In<sub>6</sub>P<sub>2</sub>Sb<sub>3</sub>As (space group Pmm2, #25) was studied in HSE06+D4 (remark: doubtful: it includes the strain energy of another functional's geometry), where its energy of mixing from In3PAs2 and In3PSb2 in the Pmm2 structure equals 15.30 meV/atom.